Simulation summary

When Ba2Sr2SSe3 (space group #47) is calculated with HSE (remark: doubtful: it includes the strain energy of another functional's geometry), the alloy formation enthalpy from the Pmmm parent compounds Ba4SSe3 and Sr4SSe3 is 24.75 meV per atom.